DFT results

When a single Hf_Si defect in the first atomic layer of Ni/Si-terminated NiSi(010) (indices refer to a cell with b < a < c) is calculated with r2SCAN+rVV10 on rescaled rev-vdW-DF2 geometries (remark: the same calculation in rev-vdW-DF2 missed its lab check on pure metals), the E_f(Hf_Si) with respect to solid Hf and Si is -0.23 eV and the solute segregation energy (zero at the corresponding site 5.0 Å deep, negative where this site is more stable) is -1.05 eV. We ran BEEF-vdW on rescaled rev-vdW-DF2 geometries on substitutional H replacing one Si atom in the outermost plane of the Si-terminated C49-TiSi2(021) surface (axes a < c < b, H sits at the side of the vacancy, whose formation is included) (remark: the same calculation in rev-vdW-DF2 missed its lab check on pure metals; the real surface would probably be partly covered by its own adatoms) and found that its energy to substitute H for Si, with H from ½ H2(g) and Si returned to Si(s) is 0.09 eV and its solute segregation energy (zero at the corresponding site 5.4 Å deep, negative where this site is more stable) is -1.56 eV. We ran BEEF-vdW on rescaled rev-vdW-DF2 geometries on the TiSi(210) slab with one B atom substituted at the Ti site 0.8 Å below its Si/Ti-terminated surface (lattice parameters b < c < a, B relaxed off-site) (remark: the same calculation in rev-vdW-DF2 missed its lab check on pure metals) and found that its substitution energy of B for Ti (B referenced to gas-phase BH3 minus 3/2 H2, Ti to solid Ti) is 2.23 eV and its solute segregation energy (zero at the corresponding site 5.1 Å deep, negative where this site is more stable) is -0.71 eV. When the Ti5Si3(0001) slab with one Ag atom substituted at the Ti site 0.2 Å below its Si/Ti-terminated surface is calculated with RPBE on rescaled rev-vdW-DF2 geometries (remark: the same calculation in rev-vdW-DF2 missed its lab check on pure metals), the E_f(Ag_Ti) with respect to solid Ag and Ti is 0.58 eV.